{"formula": "Sr3Ag4Te", "sg": "R-3m", "xc": "r²SCAN+rVV10", "max. eigenvalue of the ωp tensor [eV]": 4.51, "plasma frequency anisotropy (ωp,max − ωp,min) [eV]": 3.98}
{"formula": "Cu3LiO2", "sg": "Pccm", "xc": "DFT-HSE06", "calculated lowest direct bandgap [eV]": 2.27, "density ρ [g/cm^3]": 5.60, "decomposition energy (negative if stable) [meV per atom]": 19}
{"formula": "MgCaGe2N4", "sg": "I-4", "xc": "DFT-HSE06", "calculated lowest direct bandgap [eV]": 3.60}
{"formula": "AcLaF6", "sg": "Pm-3", "xc": "DFT-r2SCAN", "density ρ [g/cm^3]": 7.65, "decomposition energy (negative if stable) [meV per atom]": 109, "cohesion energy [eV atom⁻¹]": 6.02}